Relaxed structures from a DFT study of an uncharged 180° domain wall in an NbOI2-type monolayer of NbOF2

They can include metastable forms, forms that only their symmetry keeps from distorting, and reference structures, such as a clean host or a free molecule. Many lattices were held, and may come from another functional.

A free-standing sheet (8 F, 4 Nb and 4 O atoms), relaxed in r2SCAN+rVV10:
16
Lattice="3.8401 0 0 0 11.8512 0 0 0 18" pbc="T T F"
F 0.049 0 7.421
F 0.049 5.926 7.421
F 0.007 2.963 7.681
F 0.091 8.888 7.681
Nb 0.136 1.342 9
O 1.966 1.418 9
O 1.966 4.508 9
Nb 0.136 4.583 9
O 1.971 7.343 9
Nb 3.802 7.268 9
O 1.971 10.434 9
Nb 3.802 10.509 9
F 0.007 2.963 10.319
F 0.091 8.888 10.319
F 0.049 0 10.579
F 0.049 5.926 10.579

A free-standing sheet (16 F, 8 Nb and 8 O atoms), relaxed in r2SCAN+rVV10:
32
Lattice="3.8401 0 0 0 23.7024 0 0 0 18" pbc="T T F"
F 0.049 0 7.421
F 0.019 5.926 7.424
F 0.049 11.851 7.421
F 0.078 17.777 7.424
F 0.004 2.961 7.678
F 0.004 8.89 7.678
F 0.094 14.812 7.678
F 0.094 20.741 7.678
Nb 0.134 1.342 9
O 1.964 1.417 9
O 1.948 4.494 9
Nb 0.111 4.581 9
Nb 0.111 7.27 9
O 1.948 7.357 9
O 1.964 10.435 9
Nb 0.134 10.509 9
Nb 3.804 13.193 9
O 1.974 13.268 9
O 1.99 16.345 9
Nb 3.827 16.433 9
Nb 3.827 19.121 9
O 1.99 19.208 9
O 1.974 22.286 9
Nb 3.804 22.36 9
F 0.004 2.961 10.322
F 0.004 8.89 10.322
F 0.094 14.812 10.322
F 0.094 20.741 10.322
F 0.049 0 10.579
F 0.019 5.926 10.576
F 0.049 11.851 10.579
F 0.078 17.777 10.576

A free-standing sheet (16 F, 8 Nb and 8 O atoms), relaxed in r2SCAN+rVV10:
32
Lattice="3.8401 0 0 0 23.7024 0 0 0 18" pbc="T T F"
F 0.028 0 7.424
F 0.028 5.926 7.424
F 0.028 11.851 7.424
F 0.028 17.777 7.424
F 0.012 2.963 7.675
F 0.012 8.888 7.675
F 0.012 14.814 7.675
F 0.012 20.74 7.675
Nb 0.119 1.344 9
O 1.956 1.431 9
O 1.956 4.495 9
Nb 0.119 4.582 9
Nb 0.119 7.27 9
O 1.956 7.356 9
O 1.956 10.421 9
Nb 0.119 10.507 9
Nb 0.119 13.195 9
O 1.956 13.282 9
O 1.956 16.346 9
Nb 0.119 16.433 9
Nb 0.119 19.121 9
O 1.956 19.207 9
O 1.956 22.272 9
Nb 0.119 22.358 9
F 0.012 2.963 10.325
F 0.012 8.888 10.325
F 0.012 14.814 10.325
F 0.012 20.74 10.325
F 0.028 0 10.576
F 0.028 5.926 10.576
F 0.028 11.851 10.576
F 0.028 17.777 10.576

A free-standing sheet (16 F, 8 Nb and 8 O atoms), relaxed in r2SCAN+rVV10:
32
Lattice="3.8401 0 0 0 23.7024 0 0 0 18" pbc="T T F"
F 3.838 0.002 7.424
F 0.099 5.924 7.424
F 0.099 11.853 7.424
F 3.838 17.775 7.424
F 0.049 2.963 7.677
F 0.086 8.888 7.675
F 0.049 14.814 7.677
F 0.011 20.74 7.675
Nb 3.737 1.345 9
O 1.911 1.432 9
O 2.027 4.494 9
Nb 0.201 4.581 9
Nb 0.194 7.269 9
O 2.031 7.356 9
O 2.031 10.421 9
Nb 0.194 10.508 9
Nb 0.201 13.196 9
O 2.027 13.283 9
O 1.911 16.345 9
Nb 3.737 16.432 9
Nb 3.744 19.12 9
O 1.907 19.207 9
O 1.907 22.272 9
Nb 3.744 22.359 9
F 0.049 2.963 10.323
F 0.086 8.888 10.325
F 0.049 14.814 10.323
F 0.011 20.74 10.325
F 3.838 0.002 10.576
F 0.099 5.924 10.576
F 0.099 11.853 10.576
F 3.838 17.775 10.576

A free-standing sheet (8 F, 4 Nb and 4 O atoms), relaxed in PBEsol:
16
Lattice="3.8449 0 0 0 11.8223 0 0 0 18" pbc="T T F"
F 0.049 0 7.43
F 0.049 5.911 7.43
F 3.843 2.956 7.68
F 0.1 8.867 7.68
Nb 0.139 1.343 9
O 1.969 1.407 9
O 1.969 4.505 9
Nb 0.139 4.568 9
O 1.974 7.318 9
Nb 3.804 7.255 9
O 1.974 10.416 9
Nb 3.804 10.479 9
F 3.843 2.956 10.32
F 0.1 8.867 10.32
F 0.049 0 10.57
F 0.049 5.911 10.57

A free-standing sheet (16 F, 8 Nb and 8 O atoms), relaxed in PBEsol:
32
Lattice="3.8449 0 0 0 23.6447 0 0 0 18" pbc="T T F"
F 0.049 0 7.43
F 0.027 5.911 7.432
F 0.049 11.822 7.43
F 0.071 17.734 7.432
F 3.841 2.954 7.677
F 3.841 8.869 7.677
F 0.102 14.776 7.677
F 0.102 20.691 7.677
Nb 0.137 1.343 9
O 1.967 1.406 9
O 1.953 4.489 9
Nb 0.116 4.566 9
Nb 0.116 7.257 9
O 1.953 7.334 9
O 1.967 10.417 9
Nb 0.137 10.479 9
O 1.976 13.228 9
Nb 3.805 13.166 9
O 1.99 16.311 9
Nb 3.827 16.388 9
Nb 3.827 19.079 9
O 1.99 19.156 9
O 1.976 22.239 9
Nb 3.805 22.301 9
F 3.841 2.954 10.323
F 3.841 8.869 10.323
F 0.102 14.776 10.323
F 0.102 20.691 10.323
F 0.049 0 10.57
F 0.027 5.911 10.568
F 0.049 11.822 10.57
F 0.071 17.734 10.568

A free-standing sheet (16 F, 8 Nb and 8 O atoms), relaxed in PBEsol:
32
Lattice="3.8449 0 0 0 23.6447 0 0 0 18" pbc="T T F"
F 0.034 0 7.432
F 0.034 5.911 7.432
F 0.034 11.822 7.432
F 0.034 17.734 7.432
F 0.003 2.956 7.674
F 0.003 8.867 7.674
F 0.003 14.778 7.674
F 0.003 20.689 7.674
Nb 0.122 1.345 9
O 1.959 1.421 9
O 1.959 4.49 9
Nb 0.122 4.566 9
Nb 0.122 7.256 9
O 1.959 7.332 9
O 1.959 10.401 9
Nb 0.122 10.477 9
Nb 0.122 13.167 9
O 1.959 13.243 9
O 1.959 16.312 9
Nb 0.122 16.388 9
Nb 0.122 19.079 9
O 1.959 19.155 9
O 1.959 22.224 9
Nb 0.122 22.3 9
F 0.003 2.956 10.326
F 0.003 8.867 10.326
F 0.003 14.778 10.326
F 0.003 20.689 10.326
F 0.034 0 10.568
F 0.034 5.911 10.568
F 0.034 11.822 10.568
F 0.034 17.734 10.568

A free-standing sheet (16 F, 8 Nb and 8 O atoms), relaxed in PBEsol:
32
Lattice="3.8449 0 0 0 23.6447 0 0 0 18" pbc="T T F"
F 3.842 0.001 7.432
F 0.101 5.91 7.432
F 0.101 11.823 7.432
F 3.842 17.733 7.432
F 0.049 2.956 7.676
F 0.074 8.867 7.674
F 0.049 14.778 7.676
F 0.024 20.689 7.674
Nb 3.748 1.345 9
O 1.917 1.425 9
O 2.025 4.486 9
Nb 0.194 4.566 9
Nb 0.194 7.256 9
O 2.031 7.331 9
O 2.031 10.402 9
Nb 0.194 10.477 9
Nb 0.194 13.167 9
O 2.025 13.247 9
O 1.917 16.308 9
Nb 3.748 16.388 9
Nb 3.748 19.079 9
O 1.912 19.154 9
O 1.912 22.225 9
Nb 3.748 22.3 9
F 0.049 2.956 10.324
F 0.074 8.867 10.326
F 0.049 14.778 10.324
F 0.024 20.689 10.326
F 3.842 0.001 10.568
F 0.101 5.91 10.568
F 0.101 11.823 10.568
F 3.842 17.733 10.568

A free-standing sheet (4 F, 2 Nb and 2 O atoms), relaxed in LDA:
8
Lattice="3.8065 0 0 0 5.869 0 0 0 18" pbc="T T F"
F 0.048 0 7.446
F 0.048 2.934 7.683
Nb 0.048 1.337 9
O 1.952 1.431 9
O 1.952 4.438 9
Nb 0.048 4.532 9
F 0.048 2.934 10.317
F 0.048 0 10.554
